{"formula": "Co(CH₂CHCH₂)(CO)₃ on Si-terminated CoSi₂(111) with 6.1 preadsorbed CH₂CHCH₂ per nm²", "case": "1.49 nm² surface supercell", "xc": "rev-vdW-DF2", "remark": "the surface itself rearranges", "longest cobalt-carbon bond length in the adsorbate [Å]": 2.11, "C–C bond length in the adsorbate [Å]": 1.42, "longest carbon-oxygen bond length in the adsorbate [Å]": 1.16}